First-principles data

1. O5 P1 Ru1 (No. 15): hybrid DFT (HSE06) theoretical band-gap energy 1.88 eV
2. Mn5Si3C (P63/mcm): DFT (r2SCAN) magnetic moment per atom 1.34 μB per atom
3. Ni1 O6 Sb1 Sc2 (No. 146): r2SCAN+U+rVV10 mass density 4.96 g/cm³, energy above the convex hull of competing phases 46 meV/atom
4. Al1 Ge3 Mo1 N5 (No. 2): DFT (r2SCAN) mass density 4.70 g/cm³, energy above the convex hull of competing phases 302 meV/atom, energy of cohesion 4.72 eV/atom
5. Bi1 Mn2 O12 Sr3 Ti2 (No. 9): DFT (r2SCAN) largest atomic magnetic moment 3.06 Bohr magnetons, saturation magnetisation μ_0M_s 0.35 T, absolute DOS spin polarization at E<sub>F</sub> 100 %, magnetic energy difference ΔE = E<sub>other</sub> − E<sub>FM</sub> (lowest-energy other order) 24 meV per magnetic atom
6. hexagonal NiSe (P63/mmc), spins: c: HSE06 with spin-orbit coupling, spins along c E<sub>g</sub> (HSE06+SOC) 1.08 eV
7. Cr3 Ge4 Sc2 (No. 62): DFT (PBEsol) heat of formation -0.48 eV/atom
8. Sr2Y2CP2 (P4/nmm): DFT (r2SCAN) average volume per atom 28.7 Å^3/atom
9. CuS<sub>2</sub> (copper disulphide) (No. 10): r2SCAN+rVV10 mass density 4.27 g/cm³, energy of cohesion 3.61 eV/atom, N(E<sub>F</sub>) 0.419 per eV per atom; vs experiment: CuS2 (pyrite type, Pa-3): density 4.24 g/cm³
10. Na5LiB6O12 (P1): DFT (r2SCAN) mass density 3.17 g/cm³, energy above the convex hull of competing phases 79 meV/atom, energy of cohesion 5.64 eV/atom
11. CsSr4YAs4 (P2/m): DFT (r2SCAN) magnetic moment per atom 0.00 μB per atom
12. NaAlTe2 (I-42d): r2SCAN+rVV10 average volume per atom 33.0 Å^3/atom
13. Mn1 O1 V3 (No. 123): DFT (r2SCAN) largest atomic magnetic moment 3.76 Bohr magnetons, saturation magnetisation μ_0M_s 0.40 T, absolute DOS spin polarization at E<sub>F</sub> 37 %, magnetic energy difference ΔE = E<sub>other</sub> − E<sub>FM</sub> (lowest-energy other order) -49 meV per magnetic atom
14. Au1 Ga1 O5 Si1 (No. 51): DFT (r2SCAN) mass density 5.91 g/cm³, energy above the convex hull of competing phases 157 meV/atom, energy of cohesion 4.82 eV/atom
15. Ag2 Hf1 O5 Si1 (No. 139): DFT (r2SCAN) heat of formation -2.06 eV/atom
16. Na2 P3 Rb3 Si1 (No. 64): a fit to the RPA's screening (on r2SCAN's bands) inverse screening length μ 1.13 Å⁻¹